{"compound": "Li2BrClF8", "space_group": "P-4", "method": "r²SCAN", "crystal density [g/cm^3]": 2.640, "mean nearest-neighbour distance [Å]": 1.848, "lattice parameter a [Å]": 6.324, "c lattice constant [Å]": 4.422, "average nearest-neighbor distance around Br (CN = 4) [Å]": 1.908, "average nearest-neighbor distance around Cl (CN = 4) [Å]": 1.815}